First-principles data

When a single N-for-O substitution in an amorphous oxide with cation composition In:Ga:Zn = 1:4:1 (at an O site originally bonded to Ga at 1.82 Å, Zn at 1.96 Å, In at 2.08 Å, Fermi level at the conduction band minimum, against ½N2 and ½O2) is calculated with HISS (remark: a learned potential made the glass; not checked against measurements, and a related check on crystals missed; one site in one model), the defect formation energy E^f[X^q] for q = +1 is 6.35 eV and the defect formation energy E^f[X^q] for q = -1 is 3.82 eV.